Compound	System	Functional	Remark	Result
adsorbed COOH on Ir(111) with preadsorbed CO at 7.8 per nm²	lateral cell area: 1.03 nm²	rev-vdW-DF2	this method missed its lab check on clean surfaces; the layer rearranges into a higher form than its reference, and a lower one may exist	reaction energy to form it from the gases H2O, CH4 and H2 1.53 eV; weakening of adsorption relative to the clean surface (positive if weaker) 0.50 eV
near-interfacial V_O in a stack of nitrided SiO2 on the polar basal planes of 4H-SiC	5.4 Å into the amorphous SiO2 from interface 2, the C face, (000-1), of 4H-SiC against nitrided SiO2, at a site bonded to 2 Si, Fermi level at the VBM of 4H-SiC, against O2 molecules	hybrid DFT (HSE06)	one site in one model; the carrier is trapped on other atoms nearby; its rebonding leaves an atom further out short of a bond; not checked against measurements	E_f (q = +1) 4.27 eV
SiH2I/C54-TiSi2(111) (Si termination, C6H6 precoverage 1.7 nm⁻²)	lateral cell area: 1.82 nm²	rev-vdW-DF2	this method missed its lab check on clean surfaces	reaction energy to form it from the gases SiH4, HI and H2 -1.64 eV
near-interface H interstitial in the o-HfO2(100)/a-SiO2 stack	1.5 Å into the amorphous SiO2 from interface 2, bonded to 1 O at charge +1, bonded to 1 Hf + 1 Si at charge -1, Fermi level at the VBM of orthorhombic HfO2, against H2 molecules	DFT (r2SCAN)	one site in one model; its depth differs with its charge; not checked against measurements	E_f (q = -1) 3.80 eV
Ti(N(CH3)2)2Cl adsorbed on Si/Ti-terminated Ti5Si3(0001)	-	optB88-vdW//rev-vdW-DF2	the same calculation in rev-vdW-DF2 missed its lab check; the program warned about an electronic state	formation energy (reference states: Ti(s), CH4(g), NH3(g), HCl(g), H2(g)) -2.16 eV
interstitial oxygen in amorphous indium gallium zinc oxide (In:Ga:Zn = 3:1:1)	site hosting a peroxide (O–O) dimer at q = 0, O neighbours In at 2.23, 2.26 Å, partner O neighbours In at 2.08 Å and Ga at 2.14 Å, n-type limit with E_F at the CBM, O chemical potential from ½O2	hybrid DFT (HSE06)	a learned potential made the glass; not checked against measurements, and a related check on crystals missed; a single hole may be bound too weakly; one site in one model; includes a lasting rearrangement of the glass	E_f (q = -1) 0.68 eV
CHOH adsorbed on Rh(100)	-	r2SCAN+rVV10//rev-vdW-DF2	the same calculation in rev-vdW-DF2 missed its lab check	reaction energy to form it from the gases CH4, H2O and H2 0.96 eV
Ni(NO) adsorbed on Al-terminated Ni2Al3(10-11)	-	RPBE//rev-vdW-DF2	the same calculation in rev-vdW-DF2 missed its lab check; a ligand is bound by another atom than usual; some starts fell apart, so it may be short-lived	energy of formation from Ni(s), NH3(g), H2O(g) and H2(g) 1.59 eV
CH3CH(CH3)NCCH3* on Al-terminated NiAl(100)	-	optB88-vdW//rev-vdW-DF2	the same calculation in rev-vdW-DF2 missed its lab check	reaction energy to form it from the gases CH4, NH3 and H2 2.30 eV
MoO/Mo3Si(110) (Si-terminated, Si precoverage 14.8 nm⁻²)	lateral cell area: 1.35 nm²	RPBE//rev-vdW-DF2	the same calculation in rev-vdW-DF2 missed its lab check on clean surfaces; the surface itself rearranges; an adsorbed state may be short-lived; the layer has a lower arrangement that the search missed	reaction energy of formation from solid molybdenum, gaseous H2O and gaseous H2 -0.23 eV; weakening of adsorption relative to the clean surface (positive if weaker) -0.34 eV
adsorbed CH2OH on Mo(110) with preadsorbed C6H6 at 1.7 per nm²	lateral cell area: 1.75 nm²	r2SCAN+rVV10//rev-vdW-DF2	the same calculation in rev-vdW-DF2 missed its lab check on clean surfaces	reaction energy to form it from the gases CH4, H2O and H2 0.55 eV
CH3CH(CH2)CH3 adsorbed on Al-terminated θ-CuAl2(001) precovered with 2.7 (Cp) per nm²	1.83 nm² cell	r2SCAN+rVV10//rev-vdW-DF2	the same calculation in rev-vdW-DF2 missed its lab check on clean surfaces; the layer rearranges into a higher form than its reference, and a lower one may exist	formation energy w.r.t. CH4(g) + H2(g) 3.21 eV
O_i near the interface between amorphous Al2O3 and β-Ga2O3(-201)	0.7 Å into the β-Ga2O3 from interface 1, bonded to 3 Ga at charge +1, bonded to 3 Ga at charge -2, Fermi level at the VBM of β-Ga2O3, against O2 molecules	DFT (r2SCAN)	one site in one model; the defect moves or rebonds away from this site; not checked against measurements	E_f (q = +1) 1.34 eV; E_f (q = 0) 1.87 eV
Ag interstitial near the amorphous HfO2/amorphous InGaZn4O7 interface	3.7 Å into the amorphous InGaZn4O7 from interface 2, bonded to 4 O at charge +5, bonded to 3 O + 3 Zn at charge +1, Fermi level at the VBM of amorphous InGaZn4O7, against fcc Ag	DFT (r2SCAN)	one site in one model; not checked against measurements	E_f (q = +1) -0.52 eV
V_O near the a-La2O3/a-HfO2 interface	a-HfO2 side, 3.2 Å from interface 2, site with 3 Hf nearest neighbors, Fermi level at the valence band maximum of a-La2O3, O2 molecule reference	DFT (r2SCAN)	one site in one model; not checked against measurements	E_f (q = +1) 3.63 eV; E_f (q = 0) 6.45 eV; E_f (q = -1) 9.80 eV; E_f (q = -2) 13.42 eV
CH3CH2CH adsorbate on Al/Cu-terminated η2-CuAl(001) slab (axes b < c < a)	-	r2SCAN+rVV10//rev-vdW-DF2	the same calculation in rev-vdW-DF2 missed its lab check	formation energy w.r.t. CH4(g) + H2(g) 2.31 eV